Simulation summary

| compound | system | functional | remark | result |
|---|---|---|---|---|
| amorphous In-Zn mixed oxide with a molar In-to-Zn ratio of 5:1 | In atom (bonded to 5 O; 3.63 Å from the defect) at interstitial H (charge -1; as a hydroxyl; nearest metals In at 2.6 Å, In at 3.0 Å, In at 3.0 Å, In at 3.3 Å and In at 3.3 Å) | r2SCAN | such values missed their lab check, which had only other elements; a learned potential made the glass; the structure isn't a minimum in HSE06; it may ionize in a larger cell; metals trap two of the electrons, and in HSE06 such forms are almost never as stable as charge +1; includes a lasting rearrangement of the glass | ¹¹⁵In quadrupolar coupling constant C_Q 222 MHz; ηQ 0.35 |
| amorphous In-Ga mixed oxide with a molar In-to-Ga ratio of 2:1 | In atom (bonded to 6 O; 2.78 Å from the defect) at interstitial H (charge -1; as a hydroxyl; nearest metals In at 2.8 Å, In at 2.9 Å, Ga at 2.9 Å, In at 3.0 Å and In at 3.1 Å) | r2SCAN | such values missed their lab check, which had only other elements; a learned potential made the glass; metals trap two of the electrons, and in HSE06 such forms are almost never as stable as charge +1; includes a lasting rearrangement of the glass | ¹¹⁵In quadrupolar coupling constant C_Q 308 MHz; ηQ 0.61 |
| amorphous In-Ga mixed oxide with a molar In-to-Ga ratio of 1:5 | In atom (bonded to 6 O; 3.60 Å from the defect) at interstitial H (charge -1; as H on metal; nearest metals Ga at 1.5 Å, In at 2.3 Å, Ga at 2.3 Å, Ga at 3.5 Å and Ga at 3.5 Å) | HSE06 on r²SCAN geometries | such values missed their lab check, which had only other elements; a learned potential made the glass; usually not the lowest form at this charge; includes a lasting rearrangement of the glass | ¹¹⁵In quadrupolar coupling constant C_Q 265 MHz |
| non-crystalline In–Ga–Zn oxide with [In]:[Ga]:[Zn] = 2:3:1 | In atom (bonded to 6 O; 3.88 Å from the defect) at an O vacancy (charge +2; the missing O was bonded to 2 In, 1 Ga and 1 Zn; nearest metals In at 2.3 Å, Zn at 2.3 Å, In at 2.9 Å, Ga at 2.9 Å and Ga at 3.4 Å) | r2SCAN | such values missed their lab check, which had only other elements; a learned potential made the glass | ¹¹⁵In quadrupolar coupling constant C_Q -147 MHz; ηQ 0.54 |